Calculated properties

Compound; Space group; Functional; Bulk modulus [GPa]
ordered AlP0.5As0.5; R3m, #160; PBE; 75
Nb2TiO6; P-3m1, #164; SevenNet-0 (machine-learned potential); 202